Calculated properties

Formula, Symmetry, System, Theory, Remark, Result
reaction Al(CH3CH(CH2)CH3)2* + ZrCl4* → Al(CH3CH(CH2)CH3)2Cl* + ZrCl3* on Al-terminated D023-ZrAl3(110), -, -, harmonic transition-state theory on rev-vdW-DF2, this method missed its lab check on barriers; further bonds break past the saddle, base-10 logarithm of the per-site forward rate constant in s⁻¹ at 200 °C and unit coverages 1.5; base-10 logarithm of the per-site forward rate constant in s⁻¹ at 300 °C and unit coverages 3.5; base-10 logarithm of the per-site forward rate constant in s⁻¹ at 400 °C and unit coverages 4.8; log10 of the backward rate constant in site⁻¹ s⁻¹ at 300 °C and unit coverages 8.5
Mo2 N1, I41/amd, substitutional germanium on the nitrogen site (GeN), RPBE on r²SCAN geometries, "not checked against measurements; the host's order may not be its lowest; the perfect host can distort, which makes this less sure", E_sol(Ge) vs. bulk Ge and N2 4.05 eV
non-crystalline In-Zn oxide of metal composition In:Zn = 1:5, -, "Zn atom (bonded to 4 O; 2.71 Å from the defect) at interstitial H (charge -1; as a hydroxyl; nearest metals Zn at 2.5 Å, Zn at 2.6 Å, Zn at 2.6 Å, Zn at 2.7 Å and In at 2.7 Å)", r²SCAN, "such values missed their lab check; a learned potential made the glass; it may ionize in a larger cell; metals trap two of the electrons, and in HSE06 such forms are almost never as stable as charge +1; includes a lasting rearrangement of the glass", ⁶⁷Zn quadrupolar coupling constant C_Q 13.8 MHz; η (EFG) 0.47
"TiN(100) with 2 O substituted for each N at 2.8 per nm², from the bare surface", -, "recoil ejection of TiO3 from the surface, kick along the outward normal to the group TiO3 as a whole with ligands that it shared with its neighbours, which has 3 Ti-N and 8 O-Ti bonds to the surface and whose Ti lies 1.64 Å below the highest atom, 0.71 nm² cell at 0 K", PBEsol on r²SCAN geometries, not checked against measurements, ΔE for removal of neutral TiO3 to infinity (all atoms frozen) 16.31 eV
interstitial H in non-crystalline In-W oxide of metal ratio In:W = 14:1, -, "Fermi level at the conduction band minimum, against ½H2", HSE06 (relaxed in HSE06), "a learned potential made the glass; not checked against measurements; single trapped electrons weren't searched, and may be lower in hybrids", "formation energy standard deviation among defect sites, charge +1 0.23 eV; standard deviation of the formation energy over sites in charge state -1 (only hydride configurations counted for charge -1) 0.23 eV"
the reaction SiHBr3* → SiHBr2* + Br* on Si-terminated hexagonal MoSi2(10-11), -, -, optB88-vdW//rev-vdW-DF2, not checked against measurements; the surface itself rearranges; a bond is so stretched that an adsorbate may be little more than its pieces, ΔE of reaction with adsorbates at infinite separation -1.13 eV
"Mo/o-ZrO2/Mo stack in short circuit ((001)-oriented Pca2_1 film, (110)-oriented metal)", -, "8 cation planes thick, bcc Mo strained to fit the film, abrupt single-domain model, polarization counted from cubic fluorite, with 1/2 H added for each outermost cation at its top interface, polarized toward the top interface", r²SCAN+rVV10, not checked against measurements; includes any change in the interface's reconstruction, "hydrogenation energy of the interface relative to the stoichiometric one, referenced to H2 at 0 K, uncorrected -0.66 eV per H added"
Mg diffusion along the Σ5 (210)[001] symmetric tilt grain boundary in fcc Al, -, -, PBEsol, the same calculation in r2SCAN missed its lab check, E(substitutional Mg) − E(most stable Mg state there) 0.00 eV; energy difference between the substitutional Mg–vacancy pair on Al sites and the most stable state of Mg there 0.16 eV; energy of interstitial or interstitialcy Mg above the most favourable Mg configuration there 0.16 eV
wurtzite GaN, -, "phosphorus-fluorine pair (PN–FN), charge +1, spin 1/2, about C1 symmetry, nucleus: Ga with 4 N at 1.93 to 1.95 Å, 5.17 Å from the atom with the most spin", r²SCAN on HSE06 geometries, this charge is never the stable one; the isotropic part lacks core polarization; in a test radical the isotropic part was over 25% off the all-electron value, gallium-69 contact hyperfine constant 50.9 MHz; anisotropic part (A∥ − a_iso)/2 of the ⁶⁹Ga hyperfine interaction 3.15 MHz
"Hf–O rupture in Hf(OH)3–OTi(OH)3 by O–O-retaining H2O2 in aqueous medium (cluster model, doped or mixed HfO2)", -, "3 further explicit waters, etchant at 1 mol/L, a path on which the metal first binds the new group", B3LYP-D4/C-PCM, "this method missed its lab check; the metal has fewer neighbors than in many solids, so may react far more easily than its film; the metal may hold too few waters; ωB97M-V's barriers on metals are below measured ones; forms with a further bridge, which can be much lower, were left out", Gibbs energy change at 25 °C on going from the structure at the foot of the ωB97M-V barrier to the one at its top 47.2 kJ/mol
dissociation of CO2* into CO* and O* on the Si-terminated (112) surface of tetragonal WSi2 precovered with 12.9 O atoms/nm², -, 1.24 nm² cell, RPBE//rev-vdW-DF2, "the surface itself rearranges; the layer rearranges into a higher form than its reference, and a lower one may exist; may include a further rebuilding of the surface", "reverse activation barrier from the separately adsorbed products 1.76 eV; transition-state energy relative to the gas-phase reactant 1.38 eV; E_TS(covered) − E_TS(clean), both relative to the gas phase 1.02 eV"
"Mo(110)-(2×1)-O (θ = 1/2, 3-fold hollow sites)", -, "In atom (in C2H6In; bonded to 2 C, and to 2 O of the surface) of the adsorbed product of the step InMe3 → InMe2* + Me*, coverage 0.89 per nm²", r²SCAN on r²SCAN+rVV10 geometries, the product may have lower forms, "ground-state Bader charge of In 1.38 e; QTAIM charge of In in the presence of the core hole, including the hole's charge 1.70 e; Bader electrons gained by the adsorbate upon core-hole creation (overestimates the charge transfer) 0.49"